Calculations on ordered BeGe0.5Si0.5N2 in I-4 with r2SCAN yield a bulk modulus B0 of 223 GPa.

With r2SCAN, we obtain for Sc3CoSi2 in Pnma a bulk modulus B0 of 87 GPa.

With r2SCAN, we obtain for Na6Hf2O7 in P-1 a bulk modulus B0 of 85 GPa.

Calculations on TaNbO4 in I41/a with r2SCAN yield a bulk modulus B0 of 247 GPa.

With r2SCAN, we obtain for Zr4KSe8 in R-3m a bulk modulus B0 of 21 GPa.

Calculations on IrDyGe in Pnma with r2SCAN yield a bulk modulus B0 of 148 GPa.

Calculations on Ni5MnAs in P4/mmm with r2SCAN yield a bulk modulus B0 of 172 GPa.

With r2SCAN, we obtain for SnInCuSe4 in Imma a bulk modulus B0 of 65 GPa.

Calculations on AgCoZr4 in P4/mmm with r2SCAN yield a bulk modulus B0 of 111 GPa.

With r²SCAN+U, we obtain for VZrO3 in R3c a bulk modulus B0 of 174 GPa.

Calculations on RuLaSi3 in I4mm with PBEsol yield a bulk modulus B0 of 126 GPa.

Calculations on CdAg2SiSe3S in Cm with r2SCAN yield a bulk modulus B0 of 55 GPa.

Calculations on Ga4BaO7 in Pnma with r2SCAN yield a bulk modulus B0 of 45 GPa.

Calculations on ZrCuNaSe3 in Pnma with r2SCAN yield a bulk modulus B0 of 38 GPa.

Calculations on CuLa3N3 in P4/mmm with r²SCAN+rVV10 yield a bulk modulus B0 of 125 GPa.

Calculations on Ti2SiC MAX phase with r2SCAN yield a bulk modulus B0 of 175 GPa.